{"formula": "cubic MoNi7", "sg": "Fm-3m", "case": "tantalum dopant on a molybdenum site (Ta_Mo), substitution level 1/4", "xc": "hybrid DFT (HSE06)", "density of states within about 0.4 eV of the Fermi level [states/eV per atom]": 0.369, "spin polarisation near the Fermi level [%]": 41.44, "net spin moment of the cell [μB]": 19.94, "largest spin moment on one atom [μB]": 1.250}
{"formula": "tetragonal DyNi2Ge2", "sg": "I4/mmm", "case": "silicon dopant on a germanium site (Si_Ge), 25% Si substitution", "xc": "DFT (PBEsol)", "lattice constant a [Å]": 4.005, "lattice constant c [Å]": 9.584, "mean distance from the doped site to its 5 nearest neighbours [Å]": 2.292, "change in volume per atom [%]": -1.893}
{"formula": "tetragonal HfPd2Au(1 1 0)", "sg": "P4/mmm", "case": "7.3 Å thick film", "xc": "BLYP", "remark": "doubtful: it includes the strain energy of another functional's geometry", "surface energy [J/m²]": 0.74}
{"formula": "thortveitite-type In2Ge2O7", "sg": "C2/m", "case": "Pt substituting for In, 1 in 6", "xc": "DFT (r2SCAN)", "net spin moment of the cell [μB]": 1, "largest spin moment on one atom [μB]": 0.562}
{"formula": "monoclinic CsIn5S8", "sg": "C2/m", "case": "neutral indium vacancy (V_In) (site 3 of 3), 42-atom simulation cell", "xc": "DFT (PBEsol)", "theoretical widest gap near the Fermi level [eV]": 0.860, "theoretical gap between filled and empty levels [eV]": 0.000}
{"formula": "rhombohedral In3Al4AsSb6", "sg": "R3m", "case": "neutral copper in an interstitial position (Cu_i), 42-atom simulation cell", "xc": "DFT (r2SCAN)", "largest shift of a host atom [Å]": 0.107}
{"formula": "cubic TiIrZn2", "sg": "F-43m", "xc": "DFT (PBEsol)", "volume [Å³ per atom]": 14.1}
{"formula": "tetragonal ZrPd6Ga", "sg": "P4/mmm", "case": "silver dopant on a palladium site (Ag_Pd) (next to 2 Ga, 8 Pd and 2 Zr), substitution level 1/24", "xc": "HSE12s", "remark": "doubtful", "density of states within about 0.4 eV of the Fermi level [states/eV per atom]": 0.160}
{"formula": "VCl2I", "sg": "Amm2", "case": "Pb substituting for V, 1 in 8", "xc": "DFT-LDA", "density of states within about 0.4 eV of the Fermi level [states/eV per atom]": 0.620, "spin polarisation near the Fermi level [%]": 88.96, "net spin moment of the cell [μB]": 12.97, "largest spin moment on one atom [μB]": 1.962}
{"formula": "rhombohedral AlN", "sg": "R3m", "case": "carbon dopant on a nitrogen site (C_N) (site 2 of 5), substitution level 1/35", "xc": "PBEsol+D4", "substitution energy [eV]": 5.24}
{"formula": "orthorhombic V3Mo(1 1 0)", "sg": "Cmcm", "case": "14.6 Å thick film", "xc": "hybrid DFT (HSE06)", "work function [eV]": 3.98}
{"formula": "hexagonal SrAuAs", "sg": "P-6m2", "case": "neutral arsenic interstitial (As_i), 36-atom simulation cell", "xc": "DFT (PBEsol)", "largest shift of a host atom [Å]": 0.946}
{"formula": "tetragonal La4InTe3(1 0 0)", "sg": "I4/mmm", "case": "12.8 Å thick film", "xc": "HSE12", "work function [eV]": 3.10}
{"formula": "orthorhombic WSnS3Te(0 1 0)", "sg": "Imm2", "case": "8.7 Å thick film", "xc": "DFT (PBEsol)", "electron affinity [eV]": 4.48}
{"formula": "rhombohedral CuFeSb", "sg": "R3m", "case": "zinc dopant on a copper site (Zn_Cu) (8-fold site), substitution level 1/8", "xc": "hybrid DFT (HSE06)", "density of states within about 0.4 eV of the Fermi level [states/eV per atom]": 0.297, "spin polarisation near the Fermi level [%]": -13.68, "net spin moment of the cell [μB]": 23.61, "largest spin moment on one atom [μB]": 3.183}
{"formula": "monoclinic ordered Hf0.75Zr0.25O2", "sg": "Pm", "case": "neutral zirconium vacancy (V_Zr), relative to the pure elements, supercell of 48 atoms", "xc": "hybrid DFT (HSE06)", "remark": "doubtful: it includes the strain energy of another functional's geometry", "formation energy [eV]": 17.02}
{"formula": "HfTi3Mn3Ir", "sg": "Pmmm", "xc": "DFT (PBEsol)", "volume [Å³ per atom]": 13.8}
{"formula": "KScSe2", "case": "(11-20)-cut slab, roughly 14 angstroms thick, using the ordered phase's crystallographic axes, outermost potassium atoms replaced by rubidium", "xc": "DFT (r2SCAN)", "electron affinity [eV]": 2.46}
{"formula": "tetragonal CaAuAl(1 0 0)", "sg": "P4/nmm", "case": "19.3 Å thick film", "xc": "MS-B86bl", "work function [eV]": 3.43}
{"formula": "monoclinic Al2InGa3As2Sb4", "sg": "C2", "xc": "SevenNet-l3i5 (machine-learned potential)", "elastic Debye temperature [K]": 146.8}
{"formula": "rhombohedral Ba2PtCuZn6", "sg": "R-3m", "case": "gallium dopant on a zinc site (Ga_Zn), substitution level 1/18", "xc": "hybrid DFT (HSE06)", "substitution energy [eV]": -0.32}
{"formula": "Pd7SnP2", "sg": "Fmmm", "case": "Au substituting for Pd (12-fold site), 1 in 21", "xc": "SevenNet-l3i5 (machine-learned potential)", "substitution energy [eV]": 0.70}
{"formula": "cubic Cu3AsS4", "sg": "P-43m", "xc": "SCAN", "density of states within about 0.4 eV of the Fermi level [states/eV per atom]": 0.348}
{"formula": "ScAgSnS4", "sg": "Imma", "case": "neutral Ag vacancy, 28-atom cell, from the pure elements", "xc": "DFT (r2SCAN)", "formation energy [eV]": 1.46}